Simulation summary

Q: What does full matrix elements in PBEsol, on HSE06's bands give for the cadmium zinc selenide CdZn₃Se₄ (P-43m)?
A: The mobility of holes computed using the full matrix elements is 60 cm²/Vs.

Q: What does r2SCAN+rVV10 give for the gold tantalum telluride Au₃TaTe₄ (P-43m)?
A: The calculated direct gap E_g^dir is 1.50 eV.

Q: What does r2SCAN+D4 give for WAs₂Te₂ (R3m)?
A: The total magnetic moment per atom is 0.00 μB/atom.

Task: estimate the r²SCAN result for WB6O12 (R-3).
Answer: mean sound velocity (Debye average) 2.88 km s⁻¹, maximum sound velocity over all directions 6.08 km s⁻¹, minimum acoustic velocity v_min over all propagation directions 1.94 km s⁻¹, polycrystalline specific acoustic impedance ρv_L 17.4 MRayl and Cahill's glass limit of the phonon thermal conductivity at room temperature 1.05 W/(m K)

Q: What does HSE give for Tm2O3 (Ia-3)?
A: The ρ_calc is 9.14 g/cm3 and the energy relative to competing phases is -649 meV/atom.
As measured, Tm2O3 (Ia-3) has a density of 8.77 g/cm³ (cubic).

Q: What does GGA-PBEsol give for the (100) face of lead indium oxide PbIn₈O₈ (Fm-3m)?
A: The surface energy is 0.45 J m-2.

Q: What does r²SCAN give for the yttrium cobalt oxide YCo₃O₆ (P2₁/c)?
A: The ρ_calc is 6.27 g/cm3, the energy relative to competing phases is 7 meV/atom and the cohesive energy (E_coh) is 5.50 eV atom⁻¹.

Task: estimate the r2SCAN+U result for Cu2O (Cmce).
Answer: calculated direct gap E_g^dir 0.71 eV
In experiments on Cu2O (Pn-3m), the band gap is 2.1 eV (298 K).

Task: estimate the LDA result for a (107)-oriented intermetallic Au₂Be surface (I4/mmm).
Answer: E_vac − E_F 5.38 eV

Task: estimate the r2SCAN+rVV10 result for the platinum tin antimonide Pt₃Sn₂Sb (Cmcm).
Answer: average volume per atom 20.3 Å³/atom

Task: estimate the HSE result for CsZr₂Ti₃NbO₁₃ (P2₁/m).
Answer: calculated direct gap E_g^dir 4.87 eV, calculated E_gap with SO coupling 4.74 eV, ρ_calc 4.36 g/cm3 and energy relative to competing phases 73 meV/atom

Task: estimate the HSE result for the sodium platinum aluminum oxide NaPtAlO₄ (Imma).
Answer: calculated bandgap energy 3.66 eV

Task: estimate the r2SCAN, from the optical spectrum result for NbMo2Al (P42/mmc).
Answer: Drude plasma energy ħω_p 3.05 eV

Task: estimate the r²SCAN result for Ti2SnO6 (Pbcn).
Answer: ΔE_f -2.82 eV atom⁻¹

Q: What does r2SCAN+rVV10 give for the (11-21) surface of Sc2Zr3Te6 (P-31m)?
A: The surface energy is 0.87 J m-2.

Task: estimate the TASK result for 2H-tungsten disulfide (P6₃/mmc).
Answer: calculated E_g^dir − E_g (TASK) 0.67 eV

Q: What does r²SCAN give for TiNb3 (Fm-3m)?
A: The total magnetic moment per atom is 0.33 μB/atom.

Task: estimate the r2SCAN+rVV10 result for the potassium thallium selenide KTlSe (Pmn2₁).
Answer: ΔE_f -0.83 eV atom⁻¹

Task: estimate the HSE result for NaGa3N3H (P3m1).
Answer: ΔE_f -0.43 eV atom⁻¹

Q: What does r²SCAN give for Cs₄NiPdSbP₃ (P2₁/m)?
A: The shear modulus G is 9 GPa and the Young's modulus is 23 GPa.

Q: What does a photodiode's simulation (drift-diffusion, with HSE06's gap and AMSET on r2SCAN's bands) give for the magnesium aluminum selenide MgAl₂Se₄ (R-3m)?
A: The photodiode f_3dB is 4.24 GHz, the η × f_3dB is 4.05 GHz, the saturation current density J_sat is 381.1 A/cm² and the photodiode quantum efficiency (QE) at 355 nm is 95 %.

Task: estimate the r²SCAN result for the scandium zirconium nitride Sc₅Zr₂N₈ (Immm) (remark: the magnetic order is undecided).
Answer: total magnetic moment per atom 0.07 μB/atom

Task: estimate the r2SCAN, quasi-harmonic to first order result for beryllium silicate (Be₂SiO₄) (Pc).
Answer: α_V/3 at room temperature (r2SCAN) 3.9 ppm/K, r2SCAN average linear TEC in the range 300–1000 K 6.5 ppm/K, r2SCAN Grüneisen parameter γ at room temperature 0.64 and r2SCAN thermal pressure coefficient at room temperature 1.65 MPa/K
Experimentally, Be2SiO4 (phenacite, R-3) has a linear thermal expansion coefficient of 6.4 10⁻⁶/K and a Grüneisen parameter of 1.02 (high-temperature limit, thermal expansion).

Q: What does r²SCAN give for the hafnium titanium oxide HfTi₃O₈ (P-1)?
A: The ΔE_f is -3.40 eV atom⁻¹.